Formula & Space group & System & Method & Remark & Defect formation enthalpy ΔH$_f$ [eV] \\
\hline
rock-salt YAs & Fm$\bar{3}$m & neutral Y monovacancy, 32-atom supercell, Y-rich conditions & DFT-PBE & doubtful: it includes the strain energy of another functional's geometry & 6.00 \\
HfWO$_5$ & Pm & neutral interstitial W, 28-atom supercell, referenced to the pure elements & DFT-r2SCAN & doubtful: it includes the strain energy of another functional's geometry & 2.37 \\
Al$_4$PAsSb$_2$ & R3m & neutral antisite As on the P sublattice, 32-atom supercell, referenced to the pure elements & MACE-MPA-0 (machine-learned potential) & - & 0.11 \\
Cu3Au-type HfIr$_3$ & - & neutral Hf monovacancy, 32-atom supercell, Hf-rich conditions & DFT-r2SCAN & - & 6.65 \\
Fe$_2$ZnHgSb$_4$ & P$\bar{3}$m1 & neutral antisite Zn on the Hg sublattice, 48-atom supercell, referenced to the pure elements & DFT-PBEsol & - & -0.13 \\
Ga$_3$P$_2$As & P3m1 & neutral antisite P on the Ga sublattice (next to 3 As and 1 P), 24-atom supercell, referenced to the pure elements & revPBE & doubtful: it includes the strain energy of another functional's geometry & 2.40 \\
Li$_2$HgI$_4$ & P$\bar{4}$2m & neutral Hg monovacancy, 28-atom supercell, referenced to the pure elements & DFT-PBE & - & 2.31 \\
SnSi4C5 & P3m1 & neutral Si-on-C antisite (site 4 of 5), 40-atom cell, from the pure elements & RPBE & doubtful: it includes the strain energy of another functional's geometry & 4.21 \\
BaHg & Pm$\bar{3}$m & neutral Hg monovacancy, 32-atom supercell, Hg-rich conditions & DFT-PBEsol & doubtful: it includes the strain energy of another functional's geometry & 1.47 \\
TaNb$_2$C$_3$ & I4/mmm & neutral C monovacancy (next to 2 Nb and 4 Ta), 30-atom supercell, referenced to the pure elements & PET-OMAD-S (machine-learned potential) & - & 0.29 \\
Si$_3$C & Imm2 & neutral C monovacancy, 40-atom supercell, Si-rich conditions & DFT-r2SCAN & - & 1.20 \\
GeSi$_2$O$_6$ & C2 & neutral antisite Si on the Ge sublattice, 36-atom supercell, referenced to the pure elements & DFT-PBE & doubtful: it includes the strain energy of another functional's geometry & -3.91 \\
CoPdNi & P3m1 & neutral Ni monovacancy, 27-atom supercell, referenced to the pure elements & DFT-PBEsol & - & 1.78 \\
Ge$_2$SiN$_4$ & I$\bar{4}$2d & neutral interstitial Li, 28-atom supercell, referenced to the pure elements & PBE+D3(BJ) & - & 2.41 \\
WTiSiGe & Pmm2 & neutral antisite Ge on the W sublattice, 32-atom supercell, referenced to the pure elements & DFT-PBEsol & - & 0.82 \\
Ga$_3$Al$_2$PAs$_4$ & Cm & neutral antisite P on the Al sublattice (next to 1 As and 3 P), 30-atom supercell, referenced to the pure elements & DFT-PBEsol & doubtful: it relaxed to a cell whose proportions differ from the given one's by over 8% & 2.74 \\
In$_2$Ga$_2$P$_3$As & Pmm2 & neutral As monovacancy, 32-atom supercell, referenced to the pure elements & MACE-MPA-0 (machine-learned potential) & - & 1.94 \\
MgCu2-type HfMo$_2$ & - & neutral interstitial C, 24-atom supercell, Hf-rich conditions & PET-OMAD-S (machine-learned potential) & - & 1.05 \\
Mg2Si & Fm-3m & neutral Li interstitial, 24-atom cell, Si-rich & DFT-PBE & - & 0.03 \\
Hg$_3$ZnSe$_2$Te$_2$ & P1 & neutral Hg monovacancy (next to 1 Se and 3 Te), 32-atom supercell, referenced to the pure elements & DFT-r2SCAN & - & 1.61 \\
Mo$_3$CrN$_4$ & P$\bar{6}$m2 & neutral Cr monovacancy, 32-atom supercell, referenced to the pure elements & SevenNet-0 (machine-learned potential) & - & 0.70 \\
PbAl$_2$S$_4$ & Cccm & neutral interstitial H, 28-atom supercell, referenced to the pure elements & DFT-r2SCAN & doubtful: it includes the strain energy of another functional's geometry & 2.06 \\
rutile SnO$_2$ & - & neutral Sn monovacancy, 24-atom supercell, Sn-rich conditions & DFT-PBEsol & - & 12.43 \\
Sr$_4$Se$_3$S & Pm$\bar{3}$m & neutral antisite S on the Se sublattice, 32-atom supercell, referenced to the pure elements & DFT-r2SCAN & - & -0.17 \\
Ga$_6$P$_2$AsSb$_3$ & Pm & neutral Ga monovacancy (site 1 of 6), 24-atom supercell, referenced to the pure elements & MACE-MPA-0 (machine-learned potential) & - & 1.28 \\
YRh$_2$ & Fd$\bar{3}$m & neutral antisite Rh on the Y sublattice, 24-atom supercell, Rh-rich conditions & DFT-PBEsol & - & 0.60 \\
WMo & Imma & neutral antisite W on the Mo sublattice, 36-atom supercell, W-rich conditions & DFT-r2SCAN & - & 0.01 \\
Cs2HfCl6 & Fm-3m & neutral Hf vacancy, 36-atom cell, from the pure elements & DFT-PBEsol & - & 12.96 \\
Hf$_3$Ge$_2$ & P4/mbm & neutral Ge monovacancy, 30-atom supercell, Ge-rich conditions & DFT-r2SCAN & doubtful: it includes the strain energy of another functional's geometry & 3.27 \\
NbRuCuAl & Pmmm & neutral Ru monovacancy, 32-atom supercell, referenced to the pure elements & BLYP & doubtful: it includes the strain energy of another functional's geometry & 1.00 \\
Ge$_5$SiN$_8$ & R$\bar{3}$m & neutral N monovacancy (next to 4 Ge), 28-atom supercell, referenced to the pure elements & DFT-PBEsol & - & 2.74 \\
SiC$_4$ & R3m & neutral C monovacancy (site 1 of 8), 40-atom supercell, Si-rich conditions & PBE+D3 & doubtful: it includes the strain energy of another functional's geometry & 4.06 \\